## Ag3 Cu3 In2 (Pmm2, No. 25)
r²SCAN results
DOS within ~0.4 eV of E$_{F}$: 0.258 states/eV per atom